Computed values

compound; symmetry; system; method; result
Y₃MnCo₈; R3̄m; (101̄1) facet; r2SCAN meta-GGA; vacuum work function 2.88 eV
beryllium perrhenate; P3̄m1; -; r2SCAN meta-GGA; E_f -1.86 eV per atom
CaZrPd2; Fm-3m; -; r2SCAN meta-GGA; "crystallographic density Dx 7.29 g cm⁻³; decomposition energy (negative if stable) 132 meV atom⁻¹; atomisation energy per atom 4.55 eV per atom; N(EF) 0.64 per eV per atom"
Mn13Fe11O32; P-1; -; r2SCAN+U; magnetic moment 0.09 μB per atom
MgNiO2; P4/mmm; -; HSE06 hybrid DFT; atomic volume 9.1 Å³ per atom
brannerite-type cobalt(II) metavanadate; -; -; r2SCAN+U; formation energy of the most stable exchange antisite pair 2.21 eV
BaBi₂O₄; C2/m; Si interstitial; the study of a defect (r2SCAN+rVV10, against HSE06's band edges); "E_f(defect) at EF = (EV + EC)/2 for the most favorable chemical potentials 2.96 eV; midgap interstitial formation energy E_form relative to the elemental phase -3.03 eV"
CuP; F4̄3m; -; r2SCAN meta-GGA; "crystallographic density Dx 4.58 g cm⁻³; atomisation energy per atom 3.38 eV per atom; N(EF) 0.616 per eV per atom"
MgSnAsP; I2₁2₁2₁; (102) facet; r2SCAN meta-GGA; surface energy per unit area 0.74 J m-2
aluminium arsenite; Pnma; -; rev-vdW-DF2; "crystallographic density Dx 5.01 g cm⁻³; decomposition energy (negative if stable) 182 meV atom⁻¹"
perovskite potassium zinc trifluoride; Pm3̄m; -; HSE06 hybrid DFT; magnetic moment 0.00 μB per atom
antiperovskite Ce3AlN; Pm-3m; (111) surface; r2SCAN meta-GGA; vacuum work function 3.24 eV